Simulation summary

Calculations on CaAuBr4 [P21/c] with r2SCAN+rVV10 shifted to the HSE06 gap yield a refractive index at 589 nm (along b) of 2.27, a refractive index at 589 nm (at 16° from c) of 2.38 and a refractive index at 589 nm (at 44° from a) of 2.48.
With r2SCAN+U, we obtain for Ba3FeSn2O9 [P-3m1] a volume of 13.6 Å³ per atom.
With r2SCAN meta-GGA, we obtain for RbRh(SO4)2 [C2/m] a distance to the next valence band of 0.22 eV.
With r2SCAN meta-GGA, we obtain for Sc14ZrAl [Amm2] a nearest neighbours (Sc–Al) of 2.94 Å, a nearest neighbours (Sc–Sc) of 3.11 Å and a nearest neighbours (Sc–Zr) of 3.12 Å.